We ran GGA-PBEsol on BaPtTeS6 [#163] and found that its electron effective mass is 1.88 mₑ. We ran EV93 on V3B4 [#71] (+3% uniaxial strain parallel to [001]) and found that its density of electronic states g(E) within roughly 0.2 eV on either side of the Fermi level is 0.422 states/eV per atom. We ran HSE on Mg4LaGe3 [#123] and found that its compression modulus is 60 GPa. When RhPt3 [#59] is calculated with GGA-PBEsol, the E_f is 0.06 eV/atom. When RbMgInTe2 [#67] is calculated with GGA-PBEsol, the density of electronic states g(E) within roughly 0.2 eV on either side of the Fermi level is 0.179 states/eV per atom. When TaTiPtAl3 [P63mc] is calculated with GGA-PBEsol, the cell volume per atom is 15.3 Å³/atom. When Y4AsSb2Se [#10] is calculated with HSE, the Debye temperature (elastic) is 312.6 K. We ran MACE-MPA-0 (machine-learned potential) on Ti4NbCN4 [#160] and found that its GH is 169.8 GPa, its polycrystalline Young's modulus (Hill) is 422.9 GPa, its elastic constant C11 is 494.6 GPa, its elastic constant C12 is 156.3 GPa, its elastic constant C13 is 186.4 GPa and its elastic constant C33 is 446.6 GPa. When Sc3Cu2Hg [#123] is calculated with PET-OMAD-S (machine-learned potential), the GH is 38.96 GPa, the polycrystalline Young's modulus (Hill) is 101.6 GPa, the elastic constant C11 is 122.6 GPa, the elastic constant C12 is 64.12 GPa, the elastic constant C13 is 71.87 GPa and the elastic constant C33 is 116.7 GPa. We ran HSE03 on Sr2CuNiO3Se [#129] and found that its maximum spin magnetic moment on a single atom is 1.260 Bohr magnetons. When ScTiRh2 [P4/mmm] is calculated with PET-OMat-S (machine-learned potential), the cell volume per atom is 16.0 Å³/atom. When HfFeHg4 [#216] is calculated with HISS, the maximum spin magnetic moment on a single atom is 3.266 Bohr magnetons. We ran PET-OMAD-S (machine-learned potential) on Sn4CdTe5 [I4] and found that its lowest q = 0 optical phonon frequency ν_opt (minus sign if imaginary) is 20.92 1/cm. We ran HSE on Zn2Hg2SSe3 [P3m1] (+2.4% biaxial strain in the (0001) plane) and found that its unit cell dimension a is 4.244 Å, its unit-cell parameter c is 13.43 Å, its density ρ is 6.346 g cm⁻³, its mean distance to the closest neighbouring atom is 2.499 Å, its d_min(S–first shell) is 2.350 Å and its longest S bond length in the first coordination shell is 2.592 Å. When Ti2Ru4Ni2B [#139] is calculated with MACE-MPA-0 (machine-learned potential), the GH is 76.71 GPa, the polycrystalline Young's modulus (Hill) is 206.2 GPa, the elastic constant C11 is 362.3 GPa, the elastic constant C12 is 156.8 GPa, the elastic constant C13 is 166.1 GPa and the elastic constant C33 is 288.6 GPa. When C8H4N2Se2 [P21/c] (at 1.5 GPa) is calculated with MACE-MPA-0+D3(BJ) (machine-learned potential), the cell volume per atom is 12.4 Å³/atom. We ran MACE-MPA-0 (machine-learned potential) on Zr3Ti3GaBi2 [P-62m] (+2.4% biaxial strain in the (0001) plane) and found that its total energy per atom referenced to zero strain is 13.98 meV/atom and its ⟨σ∥⟩ (tension positive) is 4.255 GPa. We ran AM05+SOC on HfTi2Ta2N5 [R-3m] (remark: doubtful) and found that its density of electronic states g(E) within roughly 0.2 eV on either side of the Fermi level is 0.376 states/eV per atom. We ran rMS-RPBEl on Ag4Ge [#125] (remark: doubtful: it includes the strain energy of another functional's geometry) and found that its E_f is 0.12 eV/atom. When CaH2F4 [#70] is calculated with GLLB-SC, the electron effective mass is 0.64 mₑ. When SrTeWO6 [P3] is calculated with PET-OMat-S (machine-learned potential), the GH is 28.10 GPa, the polycrystalline Young's modulus (Hill) is 72.44 GPa, the elastic constant C11 is 132.3 GPa, the elastic constant C12 is 71.14 GPa, the elastic constant C13 is 30.93 GPa and the elastic constant C33 is 55.84 GPa. When MgCdZn4O6 [#143] is calculated with MACE-MPA-0 (machine-learned potential) (remark: without LO-TO splitting), the highest optical phonon frequency at Γ is 529 1/cm. We ran AM05 on GeTiO3 [#99] (under an applied pressure of 4 GPa) and found that its orientationally averaged effective hole mass (harmonic average) is 0.571 mₑ. We ran PET-OMat-S (machine-learned potential) on Ta4MoSi3C8 [#156] and found that its lowest q = 0 optical phonon frequency ν_opt (minus sign if imaginary) is 23.05 1/cm.